First-principles data

Formula; Space group; Method; Real part ε_1 of the complex permittivity for 633 nm light; ε_2 at 633 nm
lanthanum palladium scandium sulfide LaPdScS3; P21/m; r2SCAN; 11; 4.2
intermetallic TiFeRh2; P4/mmm; r2SCAN; 9.9; 34
1T-HfTe2; P-3m1; r2SCAN+rVV10; -4.5; 15
yttrium gallium silicide Y3Ga2Si3; Cmcm; r2SCAN; 1.9; 18
intermetallic SrHfCu4Al2; P-6m2; r2SCAN; 0.08; 15
Fe2TaSn; Fm-3m; r2SCAN; 6.3; 22
Tb5NiPb3; P63/mcm; r2SCAN; 2.6; 16
lutetium iridium boride LuIr3B2; P6/mmm; r2SCAN; 9.2; 17
NbPd2Zn3; P4/mmm; r2SCAN; -8.8; 18
intermetallic Ta3Ru; Immm; r2SCAN; -0.70; 32
VTiCP; P63mc; r2SCAN; 3.3; 21
Ba2Pt6GaSn; C2/m; r2SCAN; 2.6; 20
intermetallic La2Au17; R-3m; r2SCAN; -8.5; 12
calcium palladium silicide CaPd4Si4; P42/nmc; r2SCAN; 2.0; 22
intermetallic CaSn3; Pm-3m; r2SCAN; -33; 21
ordered Ba0.5Sr0.5Mg; P4/mmm; r2SCAN; -2.6; 11
intermetallic Hf2Au3; I4/mmm; r2SCAN; 1.4; 18
hafnium zirconium tantalum nitride Hf3Zr3TaN8; R-3m; r2SCAN; -7.3; 2.6
intermetallic Y6MgIn5; Cmmm; r2SCAN; -3.3; 25
intermetallic PdGa6Al; C2/m; r2SCAN; -18; 38
intermetallic Y4Au9Al13; P-6m2; r2SCAN; -2.4; 14
intermetallic La5Co2In; Immm; r2SCAN; -2.9; 21
intermetallic LaAg4In8; I4/mmm; r2SCAN; -19; 27
intermetallic YMg2Al2; I4/mmm; r2SCAN; -8.3; 20
Sc6Mg2ON; Fm-3m; r2SCAN; 6.3; 17
LaCuAl; P-62m; r2SCAN; -2.7; 23
Cu3Ti-type SnCu3; -; r2SCAN; 2.3; 16
Ti2NbAu; P4/mmm; r2SCAN; -14; 25
Zr2PdGa; Amm2; r2SCAN; 0.34; 19
intermetallic Au5In; C2/m; r2SCAN; -13; 8.6
strontium silver indium germanide SrAg2InGe; Imm2; r2SCAN; 6.9; 16
intermetallic MnFe4Ru; F-43m; r2SCAN; 3.6; 27